Crystal & Case & Functional & Remark & Xe 3d5/2 core-level shift with respect to Xe bound to 2 F atoms in gaseous XeF$_2$ [eV] & Final-state component ΔE$_{final}$ of the Xe 3d5/2 shift from Xe bonded to 2 F in XeF$_2$ gas [eV] \\
\hline
pristine GaN(10-10) & Xe atom (bonded to 2 F) of intact adsorbed XeF2, 1.01 nm⁻² coverage & r²SCAN ΔSCF on r²SCAN+rVV10 geometries & not checked against measurements; at best metastable, as a reacted form is lower; less sure, as electrons probably drifted into a level that the hole pulls down & -3.88 & -3.99 \\